According to PBEsol, K₂Pd₂CoS₄ (No. 69) (remark: without LO-TO splitting) has an ω_max(Γ) of 372 cm^-1.